monoclinic VClF2 (Cc, no. 9)
functional: r²SCAN+U
maximum on-site magnetic moment: 1.52 Bohr magnetons
magnetization: 0.36 T
min(E_non-FM) − E_FM: 0.6 meV per magnetic atom

RbTcF5 (P4/mmm)
functional: r²SCAN+rVV10
maximum on-site magnetic moment: 1.66 Bohr magnetons
magnetization: 0.00 T
min(E_non-FM) − E_FM: -48 meV per magnetic atom

double perovskite Y2NiRuO6
functional: r²SCAN+U
maximum on-site magnetic moment: 1.64 Bohr magnetons
magnetization: 0.00 T
min(E_non-FM) − E_FM: -94 meV per magnetic atom

cubic KCr2F6 (Fm-3m, no. 225)
functional: DFT (r2SCAN)
maximum on-site magnetic moment: 2.86 Bohr magnetons
magnetization: 0.65 T
abs(P(E_F)): 100 %
min(E_non-FM) − E_FM: 11.7 meV per magnetic atom